First-principles data

CsAuZnTe₂ (space group Cmme, no. 67) by vdW-DF3-opt2 → theoretical band gap Eg 1.3 eV
PtCuGa2 (space group I-4m2) by DFT-LDA → ΔHf -0.3 eV atom⁻¹
Ta₃Mo₅ (space group Im-3m, no. 229) by r2SCAN meta-GGA → ΔHf -0.2 eV atom⁻¹
TaAgAl (space group I4mm) by PET-OMat-S (machine-learned potential) → stiffness matrix element C44 74.01 GPa, isotropic Poisson ratio (VRH) 0.338, polycrystalline P-wave velocity 4.367 km s⁻¹, S-wave velocity of the polycrystalline material 2.161 km s⁻¹, elastic-constant Debye temperature TD 281.0 K